Simulation summary

| Compound | Space group | Case | Functional | Result |
|---|---|---|---|---|
| Sc₄Hf₂TlIn | P4/mmm | (001) biaxial strain, ε = -0.75% | r²SCAN | out-of-plane strain normal to (001) 1.075 % |
| C₄H₂₄Cl₂N₈NiO₈Te₄ | P1̄ | - | PBEsol | net magnetization 0.03 μB per atom |
| ordered CdS₀.₅Te₀.₅ | R3m | - | r²SCAN | calculated energy band gap 0.41 eV |
| Hf₂InTe₄ | P2/m | +3% uniaxial deformation along [010] | r²SCAN | density of states within about 0.2 eV of the Fermi energy 0.414 states/eV per atom; strain energy E_s 5.765 meV atom⁻¹; stress along the uniaxial loading direction (positive for tension) 1.732 GPa |
| InBN₂ | P3m1 | at the lattice parameters of GaBN₂ | PBEsol | total (electronic + ionic) dielectric constant 13.9 |
| Sc2GaAlN4 | P4mm | - | PET-OMat-S (machine-learned potential) | lowest zone-centre optic mode frequency (negative when imaginary) -116.2 cm⁻¹ |
| Po₃AsP | P2/c | (100) biaxial strain, ε = +0.75% | SCAN+rVV10 | strain energy E_s 0.178 meV atom⁻¹; mean biaxial stress (tension positive) 0.414 GPa |
| TiAl3Cu12 | Fmm2 | +1% uniaxial strain along [100] | PET-OMAD-S (machine-learned potential) | average volume per atom 12.1 Å³ per atom |